Ni3Zn in I4/mmm; r2SCAN; nearest-neighbour Ni–Ni distance 2.48 Å; nearest-neighbour Ni–Zn distance 2.48 Å
monoclinic Al2ZnY8 in No. 12; r2SCAN; nearest-neighbour Y–Zn distance 2.96 Å; nearest-neighbour Y–Al distance 3.08 Å
Tl3Bi2PuTe6 in C2/m; r2SCAN+rVV10; nearest-neighbour Bi–Te distance 3.14 Å; nearest-neighbour Pu–Te distance 3.15 Å; nearest-neighbour Tl–Te distance 3.40 Å
monoclinic ReZnLi4O6 in No. 5; r2SCAN; nearest-neighbour Re–O distance 1.87 Å; nearest-neighbour Li–O distance 2.05 Å; nearest-neighbour Zn–O distance 2.07 Å
Rb2CoI5 in I4mm; r2SCAN+U+rVV10; nearest-neighbour Co–I distance 2.68 Å; nearest-neighbour Rb–I distance 3.81 Å
AgMgI3 in P-31m; r2SCAN+rVV10; nearest-neighbour Ag–I distance 2.74 Å; nearest-neighbour Mg–I distance 2.93 Å
NbZn15 in P-6m2; r2SCAN; nearest-neighbour Zn–Zn distance 2.66 Å; nearest-neighbour Nb–Zn distance 2.73 Å
rhombohedral Cu2Rh7Sr3 in No. 166; r2SCAN; nearest-neighbour Rh–Cu distance 2.57 Å; nearest-neighbour Rh–Rh distance 2.67 Å; nearest-neighbour Sr–Cu distance 3.10 Å; nearest-neighbour Sr–Rh distance 3.10 Å
NaBaNiH3 in P63/mmc; r2SCAN; nearest-neighbour Ni–H distance 1.58 Å; nearest-neighbour Na–H distance 2.32 Å; nearest-neighbour Ba–Ni distance 2.87 Å
orthorhombic Ni3FeP2 in No. 72; r2SCAN; nearest-neighbour Ni–P distance 2.13 Å; nearest-neighbour Fe–P distance 2.17 Å
Ca3InGa3 in C2/m; r2SCAN; nearest-neighbour Ga–Ga distance 2.56 Å; nearest-neighbour In–Ga distance 2.74 Å; nearest-neighbour Ca–Ga distance 3.15 Å
orthorhombic NiNb2Si2 in No. 71; r2SCAN; nearest-neighbour Ni–Si distance 2.25 Å; nearest-neighbour Nb–Si distance 2.66 Å